DFT results

| Compound | System | Theory | Remark | Segregation energy from substitutional solution in the CuAl2 bulk (negative when the solute is bound) [eV] |
|---|---|---|---|---|
| substitutional Cu on the Al site at the metastable variant of the Σ5 (310)[001] symmetric tilt grain boundary in θ-CuAl2 | replacing Al at a distance of 0.4 Å from the grain-boundary plane, 0.91 nm² per antisite atom | r²SCAN | not checked against measurements | -0.39 |